[rev-vdW-DF2] Nb₂Se (space group P4/nmm, no. 129), free-standing 2D crystal, 1L nanosheet: work function = 4.17 eV
[HSE06] L12 PtNi3 (space group Pm-3m), (311) surface, 4.3 Å film (remark: doubtful): work function = 4.56 eV
[GGA-PBEsol] VTa₄Ge₃(101) (space group I4/mcm, no. 140), thickness t = 11.1 Å: work function = 4.30 eV
[r²SCAN] Pd₈MnV₂(001) (space group C2/m, no. 12), thickness t = 11.7 Å: work function = 4.32 eV
[GGA-PBEsol] SnCuBa(110) (space group C2/m, no. 12), thickness t = 12.4 Å: work function = 2.63 eV
[r²SCAN] Al₅Ni₂, (001) slab, ~10 Å thick, outermost Al replaced by In: work function = 4.57 eV
[HISS+SOC] AlPtCa, (100) slab, ~7 Å thick, outermost Al replaced by Ga (remark: doubtful): work function = 4.06 eV
[r²SCAN] CaBa₈(001) (space group I4/mmm, no. 139), thickness t = 9.4 Å: work function = 2.28 eV
[HSE06] Mn₂Nb(101̄0) (space group P6₃/mmc, no. 194), thickness t = 8.2 Å: work function = 4.13 eV
[r²SCAN] AlIr₂TaSr(100) (space group I4̄m2, no. 119), thickness t = 4.2 Å: work function = 3.56 eV
[BLYP] MoTa₄(100) (space group I4/m, no. 87), thickness t = 18.2 Å: work function = 3.67 eV
[GGA-PBEsol] Zn2In3, (100) film, about 11 Å thick, with Ga for the outermost In: work function = 4.30 eV